crystal  case  functional  remark  result
In-Zn-O in the amorphous phase (In:Zn at. ratio 5:1)  In atom (bonded to 6 O at 2.10 to 2.44 Å), melt-quench model no. 7, without defects  HSE06 on r²SCAN geometries  such values missed their lab check, which had only other elements; a learned potential made the glass  nuclear quadrupole interaction constant C_Q(¹¹⁵In) -248 MHz
amorphous In-Ga-Zn-O (In:Ga:Zn = 10:1:1)  In atom (bonded to 5 O; 3.58 Å from the defect) at an O vacancy (charge +2; the missing O was bonded to 2 In and 1 Zn; nearest metals Zn at 2.2 Å, In at 2.3 Å, In at 2.9 Å, Ga at 3.0 Å and In at 3.6 Å)  r2SCAN  such values missed their lab check, which had only other elements; a learned potential made the glass  nuclear quadrupole interaction constant C_Q(¹¹⁵In) -167 MHz; quadrupole asymmetry parameter η 0.54